DFT results

With r²SCAN+rVV10, we obtain for the added Ni atom (originally bonded to 4 Cl) carrying 1 PEt3 on NiCl2(10-14) with one added NiCl2 unit (1.44 nm² cell) (remark: another spin state is close in energy) a Bader charge q of the nickel atom of 0.90 e, a combined Bader charge of the ligands of 0.38 e, a Ni atom outward displacement of 0.76 Å, a shortest bond length between the Ni atom and the surface of 2.21 Å and a remaining surface coordination of the Ni atom, ligands excluded of 3.